Computed values

| Compound | Symmetry | System | Method | Result |
|---|---|---|---|---|
| Ba2ZrTiO6 | Fm-3m | - | SevenNet-0+D3(BJ) (machine-learned potential) | atomic volume 13.9 Å³/atom |
| Sn5SeTe4 | C2/m, No. 12 | - | PBE | average distance from the Sn site to its 6 nearest neighbors 3.171 Å |
| Na2TiWO6 | R3, No. 146 | - | LDA+U | electron effective mass 0.89 m_e |
| Zr3N | R-3c, No. 167 | - | MACE-MPA-0 (machine-learned potential) | elastic tensor component C44 60.02 GPa |
| cubic Ca2Si | - | - | r2SCAN | ν_H 0.217; longitudinal wave velocity of the polycrystalline aggregate 6.235 km s⁻¹; polycrystalline shear wave velocity 3.749 km s⁻¹; Debye temperature from elastic constants 394.3 K |
| SrSnHfZrO6 | R3m, No. 160 | -1.5% (0001) biaxial strain | r²SCAN0 | theoretical minimum direct energy gap 5.722 eV |
| gamma-TiH | P4_2/mmc, No. 131 | -2.4% (001) biaxial strain | r2SCAN | lattice parameter a 2.879 Å; cell length c 4.659 Å; mass density 4.203 g/cc; mean nearest-neighbour distance 1.852 Å; shortest Ti–neighbor distance in the first coordination shell 1.852 Å; first-shell Ti bond distance (max.) 1.852 Å |
| In3V5O14 | P31m, No. 157 | - | PBE+U | lattice parameter a 8.835 Å; cell length c 5.346 Å |
| GeSi3O8 | C2/m, No. 12 | +0.5% (001) biaxial strain | PBE | harmonic average of the effective mass of holes over crystal directions 1.313 m_e |
| Rb4PtNiH4 | P4/mmm, No. 123 | - | MACE-MPA-0 (machine-learned potential) | lowest optical phonon frequency at Γ (imaginary shown as negative) 25.97 cm^-1 |
| Au4Al5Ga3 | P-42m, No. 111 | ordered, space group P-42m, 58% unlike pairs | MACE-MPA-0 (machine-learned potential) | Debye temperature from elastic constants 243.8 K |
| YInGa4N6 | Cm, No. 8 | +1.2% (010) biaxial strain | GFN1-xTB (tight binding) | E_strained − E_unstrained 1.778 meV per atom; average in-plane stress (σ_xx + σ_yy)/2 (tensile > 0) 1.835 GPa |